tetragonal CaCo2Si2 (I4/mmm, no. 139) by r²SCAN → rise of the highest Raman-active line for 1% of linear compression 13.3 cm⁻¹
tetragonal PrRhGe3 (I4mm, no. 107) by r²SCAN → rise of the highest Raman-active line for 1% of linear compression 12.8 cm⁻¹